Calculated properties

formula, symmetry, case, method, remark, result
SnO, -, "Cu_i migration, tetragonal, charge state +1", RPA+ on HSE06's orbitals, this method missed its lab check, migration barrier (within the (0 0 1) plane) 0.47 eV
MgSi2, R-3m, "Si migration by the vacancy mechanism, path: the easiest", r2SCAN on a learned potential's paths, -, migration barrier 0.27 eV
La2O3, "P-3m1, trigonal", "diffusion of the Mg_La-Vac_La complex, hexagonal, charge state -4", HSE06, "The guest and the vacancy have formal charges of one sign, so they may repel, and be kept together only by the definition", migration barrier (within the (0 0 1) plane) 1.38 eV; top of the highest hop in which the guest moves 0.87 eV
ZnS, -, "Ti_i migration, zinc-blende, charge state +1, unpaired electrons: 3", r2SCAN, "If the spin changes on the way, to 1 unpaired electrons, the barrier in r2SCAN could be as low as 1.22 eV; If the spin changes on the way, to 1 unpaired electrons, the barrier in HSE06 could be as low as 1.34 eV; this method missed its lab check", migration barrier (in all three dimensions) 1.48 eV
ordered In0.5Ga0.5As, -, "O_i migration, ordered zinc-blende, charge state 0", RPA+ on r2SCAN's orbitals, -, migration barrier (within the (0 0 1) plane) 1.52 eV
SiGe, -, "Sn migration by the interstitial mechanism, ordered zinc-blende, charge +2", r2SCAN, "In r2SCAN, at the highest saddle, a mostly empty level lies below the host's valence edge, so the defect may not quite hold this charge there; At the highest saddle the closed shell isn't the lowest electronic state", migration barrier (in all three dimensions) 1.63 eV
BN, -, "Al_i migration, zinc-blende, charge state +1", RPA+ on r2SCAN's orbitals, At the highest saddle the closed shell isn't the lowest electronic state; this method missed its lab check, migration barrier (in all three dimensions) 4.23 eV
Si3N4, "P63/m, hexagonal", "diffusion of the S_N-Vac_N complex, β-phase, charge state +2", r2SCAN, -, migration barrier (in all three dimensions) 5.18 eV; top of the highest hop in which the guest moves 5.18 eV
MgO, "Fm-3m, cubic", "Pd_i migration, rock-salt, charge state 0", HSE06, -, migration barrier (in all three dimensions) 0.34 eV
GaSb, -, "S migration by the interstitial mechanism, zinc-blende, charge 0", HSE06, "The final single points moved r2SCAN's barrier by -0.23 eV, so it depends on the k-points, or on which electronic state a run finds", migration barrier (in all three dimensions) 0.85 eV
CoSi2, "Fm-3m, cubic", "diffusion of the Zr_Co-Vac_Co complex, fluorite-type", r2SCAN, -, migration barrier (in all three dimensions) 2.46 eV
Al2O3, "C2/m, monoclinic", "W_i migration, θ-phase, charge state +2, unpaired electrons: 2", r2SCAN, -, migration barrier (along [0 1 0]) 1.10 eV; upper bound on the migration barrier (in all three dimensions) 1.95 eV